r2SCAN gives the (100) surface of KGdPdO3 (space group C2/m) (12.5 Å film) (remark: doubtful: it includes the strain energy of another functional's geometry) a specific surface energy of 0.7 J m⁻².
r2SCAN+D3(BJ) predicts that the (001) face of GeO₄Sn (space group C2/m) (14.8 Å film) has a specific surface energy of 0.8 J m⁻².